Simulation summary

Task: estimate the r2SCAN meta-GGA result for Zr3YN4 (space group P6_3/mmc).
Answer: near-Fermi-level density of states (DOS, window half-width ≈ 0.4 eV) 0.295 states/eV per atom, VRH shear modulus G 150.5 GPa, Young's modulus (Voigt–Reuss–Hill average) 371.7 GPa, C11 428.5 GPa, C12 130.9 GPa and C13 137.9 GPa

Task: estimate the HSE12s result for Co2Cr2VNb3 (space group Pmm2).
Answer: near-Fermi-level density of states (DOS, window half-width ≈ 0.4 eV) 0.484 states/eV per atom

Task: estimate the optB88-vdW result for RhBaSi (space group P2_13).
Answer: near-Fermi-level density of states (DOS, window half-width ≈ 0.4 eV) 0.704 states/eV per atom

Q: What does GFN1-xTB (tight binding) give for Sn2C11Si (space group R3m)?
A: The near-Fermi-level density of states (DOS, window half-width ≈ 0.4 eV) is 0.079 states/eV per atom.

Task: estimate the GGA-PBEsol result for Al9NiMoTa (space group R3).
Answer: near-Fermi-level density of states (DOS, window half-width ≈ 0.4 eV) 0.469 states/eV per atom

Task: estimate the HSE06+D3(BJ) result for Sn3TaSe8 (space group P-3m1).
Answer: near-Fermi-level density of states (DOS, window half-width ≈ 0.4 eV) 0.161 states/eV per atom

Task: estimate the OFR2 result for Cu2La2O5 (space group Pbam).
Answer: near-Fermi-level density of states (DOS, window half-width ≈ 0.4 eV) 0.246 states/eV per atom

Task: estimate the DFT-LDA result for AsTe (space group C2/c) (under 3 GPa).
Answer: near-Fermi-level density of states (DOS, window half-width ≈ 0.4 eV) 0.280 states/eV per atom

Q: What does BLYP give for Mo2NbHfN4 (space group P3m1)?
A: The near-Fermi-level density of states (DOS, window half-width ≈ 0.4 eV) is 0.502 states/eV per atom.

Q: What does r2SCAN meta-GGA give for Ni12Pt3Mn (space group P4/mmm) (in the unit cell of MnCo3Ni12)?
A: The near-Fermi-level density of states (DOS, window half-width ≈ 0.4 eV) is 0.958 states/eV per atom, the spin polarization near the Fermi level is -59.60 % and the max. atomic spin moment ms is 3.512 Bohr magnetons.

Task: estimate the r2SCAN meta-GGA result for Ir2CoCr13 (space group P4/mmm) (remark: doubtful).
Answer: near-Fermi-level density of states (DOS, window half-width ≈ 0.4 eV) 0.569 states/eV per atom, spin polarization near the Fermi level 80.56 %, VRH shear modulus G 109.8 GPa, Young's modulus (Voigt–Reuss–Hill average) 263.2 GPa, C11 262.9 GPa and C12 86.22 GPa

Q: What does r2SCAN meta-GGA give for TiNb2Sr3O9 (space group P-3m1)?
A: The near-Fermi-level density of states (DOS, window half-width ≈ 0.4 eV) is 0.225 states/eV per atom, the VRH shear modulus G is 100.8 GPa, the Young's modulus (Voigt–Reuss–Hill average) is 256.3 GPa, the C11 is 314.8 GPa, the C12 is 114.5 GPa and the C13 is 130.7 GPa.

Task: estimate the r2SCAN meta-GGA result for Al6NiPt5 (space group Cmmm).
Answer: near-Fermi-level density of states (DOS, window half-width ≈ 0.4 eV) 0.339 states/eV per atom

Task: estimate the GGA-PBEsol result for TaBe12 (space group I4/mmm).
Answer: near-Fermi-level density of states (DOS, window half-width ≈ 0.4 eV) 0.191 states/eV per atom

Q: What does mTASK give for ZnPd4Fe (space group P4/mmm) (remark: not the ground state)?
A: The near-Fermi-level density of states (DOS, window half-width ≈ 0.4 eV) is 0.436 states/eV per atom and the max. atomic spin moment ms is 3.616 Bohr magnetons.

Q: What does GGA-PBEsol give for Sn3Cu7Au2 (space group P3m1)?
A: The near-Fermi-level density of states (DOS, window half-width ≈ 0.4 eV) is 0.337 states/eV per atom.